Computed values

Q: What does DFT-r2SCAN give for TiV<sub>2</sub>Si<sub>2</sub>C<sub>5</sub> (No. 156)?
A: The density of states within about 0.2 eV of the Fermi level is 0.447 states/eV per atom.

Task: estimate the HISS+SOC result for TiAlC<sub>2</sub> (No. 123).
Answer: density of states within about 0.2 eV of the Fermi level 0.439 states/eV per atom and mean Fermi velocity 4.882 10⁵ m/s

Task: estimate the r2SCAN+SOC result for HfPt<sub>2</sub> (No. 139).
Answer: density of states within about 0.2 eV of the Fermi level 0.598 states/eV per atom and mean Fermi velocity 3.777 10⁵ m/s

Q: What does PBEsol+D3(BJ) give for La<sub>2</sub>Al<sub>3</sub>Si (No. 25) (remark: doubtful)?
A: The density of states within about 0.2 eV of the Fermi level is 0.400 states/eV per atom.

Task: estimate the TM result for RuPtGa<sub>2</sub> (No. 225).
Answer: density of states within about 0.2 eV of the Fermi level 0.390 states/eV per atom

Task: estimate the BEEF-vdW result for TiNbGa<sub>2</sub>As<sub>2</sub> (No. 99) (at the lattice parameters of TiNbSi<sub>2</sub>As<sub>2</sub>).
Answer: density of states within about 0.2 eV of the Fermi level 0.471 states/eV per atom

Q: What does vdW-DF-cx give for B2 RuAl (uniaxial strain ∥ [111]: -4.5%)?
A: The density of states within about 0.2 eV of the Fermi level is 0.754 states/eV per atom, the mean Fermi velocity is 5.734 10⁵ m/s, the Drude plasma energy (mean over directions) is 7.951 eV, the Drude plasma energy (in the basal plane) is 7.885 eV, the Drude plasma energy (along c) is 8.079 eV and the resistivity times mean free path, ρλ (mean over directions) is 5.548 10⁻¹⁶ Ω m².

Q: What does r2SCAN+D3(BJ)-ATM give for Sc<sub>2</sub>C (No. 164) ((0001) biaxial strain, ε = +0.5%)?
A: The density of states within about 0.2 eV of the Fermi level is 0.776 states/eV per atom, the mean Fermi velocity is 2.182 10⁵ m/s, the energy relative to the unstrained cell is 0.702 meV/atom and the mean in-plane stress, positive in tension is 1.275 GPa.

Task: estimate the DFT-r2SCAN result for cubic Mn<sub>2</sub>FeGa ((001) biaxial strain, ε = -3%) (remark: doubtful).
Answer: density of states within about 0.2 eV of the Fermi level 0.960 states/eV per atom, spin polarisation near the Fermi level -35.41 %, energy relative to the unstrained cell 5.419 meV/atom and mean in-plane stress, positive in tension -5.144 GPa

Task: estimate the DFT-PBEsol result for CrMo<sub>3</sub>Ru<sub>2</sub> (No. 166) (remark: doubtful).
Answer: density of states within about 0.2 eV of the Fermi level 0.704 states/eV per atom

Q: What does DFT-PBEsol give for FePdPt2 (P4/mmm) (-0.75% uniaxial strain along [110])?
A: The density of states within about 0.2 eV of the Fermi level is 1.073 states/eV per atom, the largest spin moment on one atom is 3.248 μB, the energy relative to the unstrained cell is 0.737 meV/atom and the uniaxial stress, positive in tension is -2.285 GPa.

Q: What does DFT (LDA) give for Mg<sub>2</sub>TiCu (No. 139)?
A: The density of states within about 0.2 eV of the Fermi level is 0.617 states/eV per atom.

Q: What does DFT (LDA) give for RhNiHg2 (P4/mmm)?
A: The density of states within about 0.2 eV of the Fermi level is 0.308 states/eV per atom and the mean Fermi velocity is 5.884 10⁵ m/s.

Task: estimate the DFT-PBEsol result for HfIrCu<sub>4</sub> (No. 216).
Answer: density of states within about 0.2 eV of the Fermi level 0.732 states/eV per atom, shear modulus (Hill average) 76.21 GPa, Young's modulus (Hill average) 203.4 GPa, elastic constant C11 319.4 GPa, elastic constant C12 147.7 GPa and elastic constant C44 70.39 GPa

Task: estimate the mBEEF result for ordered Mg<sub>0.2</sub>Zn<sub>0.8</sub>Te (No. 166).
Answer: density of states within about 0.2 eV of the Fermi level 0.360 states/eV per atom

Q: What does DFT-PBEsol give for Zr<sub>2</sub>CP (No. 166)?
A: The density of states within about 0.2 eV of the Fermi level is 0.343 states/eV per atom, the mean Fermi velocity is 6.233 10⁵ m/s, the shear modulus (Hill average) is 118.9 GPa, the Young's modulus (Hill average) is 293.1 GPa, the elastic constant C11 is 326.8 GPa and the elastic constant C12 is 96.86 GPa.